At the G0W0 from r2SCAN level, Pd3Ag in Cmmm, #65 shows a lifetime of electrons at 2 eV by G0W0 of 8.5 fs, an inelastic mean free path of electrons at 2 eV by G0W0 of 10.9 nm, an inelastic mean free path of electrons at 5 eV by G0W0 of 3.1 nm, a lifetime of holes at 2 eV by G0W0 of 1.7 fs and an inelastic mean free path of holes at 2 eV by G0W0 of 0.5 nm.
According to G0W0 from r2SCAN, LaIrGa6 in P4/mmm has a lifetime of electrons at 2 eV by G0W0 of 20.4 fs, an inelastic mean free path of electrons at 2 eV by G0W0 of 2.4 nm, an inelastic mean free path of electrons at 5 eV by G0W0 of 1.1 nm, a lifetime of holes at 2 eV by G0W0 of 7.5 fs and an inelastic mean free path of holes at 2 eV by G0W0 of 2.68 nm.